Calculated properties

According to PBE, WMoS2Se2 (#187) has an average electron effective mass of 0.50 m₀.

According to LDA, KScHf2O6 (#121) (remark: doubtful) has an average electron effective mass of 4.08 m₀.

At the PBE level, Sc3InAl2N6 (#8) ((001) in-plane biaxial strain of +1.5%) (remark: doubtful) shows an average electron effective mass of 0.50 m₀.

According to PBE, Ga3AlO6 (Cm) (+3.6% uniaxial strain along [100]) has an average electron effective mass of 0.27 m₀.

At the PBEsol level, NaFeSn2O6 (C2/c) (-1.6% biaxial strain in the (001) plane) (remark: not the ground state) shows an average electron effective mass of 2.01 m₀.

According to r²SCAN, Pb3ZrTi2O9 (Pmm2) (remark: doubtful) has an average electron effective mass of 1.22 m₀.

At the LDA level, In3Ga5N8 (#6) shows an average electron effective mass of 0.11 m₀.

At the GFN1-xTB (tight binding) level, W4S7Se (#156) (1 GPa) shows an average electron effective mass of 0.62 m₀.